| Formula | Symmetry | Case | Functional | Result |
|---|---|---|---|---|
| Pb2ZnMgBr8 | C2/m | -4.5% uniaxial strain along [010] | PET-MAD-S 1.6+D3(BJ) (machine-learned potential) | atomic volume 29.6 Å³ per atom |
| tau-MnAl | P4/mmm | +1% uniaxial strain along [100] | r2SCAN+rVV10 | atomic volume 13.4 Å³ per atom |
| Ag2ZnSiSeS3 | P1 | - | PBEsol | polycrystalline shear modulus in the Voigt-Reuss-Hill approximation 19.27 GPa; polycrystalline Young's modulus (Hill) 52.78 GPa; frequency of the highest optical mode at Γ in the computed cell 480.0 cm^-1; energy relative to the composition-weighted average of Ag2ZnSiSe4 and Ag2ZnSiS4 in their I-4 forms 3.350 meV/atom; Poisson's ratio (Voigt–Reuss–Hill average) 0.369; polycrystalline longitudinal sound velocity 4.401 km s⁻¹ |
| La4Zn4Ge2InSn | Imm2 | - | optB88-vdW | calculated band-gap energy 0.00 eV |